compound  space group  theory  result
CoPd$_{12}$Cu$_{6}$  R-3, rhombohedral  r2SCAN  Co 3d projected DOS at the Fermi level (states/eV per Co atom) 0.46; Pd 4d projected DOS at the Fermi level (states/eV per Pd atom) 0.96; Cu 3d projected DOS at the Fermi level (states/eV per Cu atom) 0.23
TaPd$_{2}$Cu$_{2}$  C2/m, monoclinic  r2SCAN  g(E$_{F}$) 0.28 per eV per atom
V12MoGe3  Pmmm  r2SCAN  per-atom electron population of the occupied V(3d) states 4.0; V 3d-band center vs. E$_{F}$ (occupied states) -1.56 eV; per-atom electron population of the occupied Mo(4d) states 5.4; Mo 4d-band center vs. E$_{F}$ (occupied states) -2.40 eV; per-atom electron population of the occupied Ge(4s) states 1.3; Ge 4s-band center vs. E$_{F}$ (occupied states) -9.67 eV
KMn$_{5}$Br$_{12}$  C2/m, monoclinic  r²SCAN+U+rVV10  Mn 3d projected DOS at the Fermi level (states/eV per Mn atom) 0.21; Br 4p projected DOS at the Fermi level (states/eV per Br atom) 0.34
chromium(II) orthophosphate  P2$_{1}$/c, monoclinic  HSE06  largest sphere-integrated Cr moment magnitude 3.17 μ_B
BiCuPdTe$_{3}$  P2$_{1}$2$_{1}$2$_{1}$, orthorhombic  r²SCAN+rVV10  shortest Cu–Te bond length 2.52 Å; shortest Pd–Te bond length 2.61 Å; shortest Bi–Te bond length 3.01 Å
Ba$_{4}$SrInAl$_{5}$  P-6m2, hexagonal  r2SCAN  elastic constant C$_{11}$ 51.5 GPa; elastic constant C$_{12}$ 8.4 GPa; elastic constant C$_{13}$ 21.3 GPa; elastic constant C$_{33}$ 57.4 GPa; elastic constant C$_{44}$ 13.8 GPa
CaPbTeO$_{6}$  P312, trigonal  r2SCAN  electric field gradient (EFG) V$_{zz}$ at calcium nuclei -0.43 ×10²¹ V/m²; η$_{Q}$(Ca) 0.00; magnitude of e²qQ/h at the Ca site 0.429 MHz; highest pure quadrupole resonance frequency of calcium 0.092 MHz; electric field gradient (EFG) V$_{zz}$ at lead nuclei 18.1 ×10²¹ V/m²; η$_{Q}$(Pb) 0.00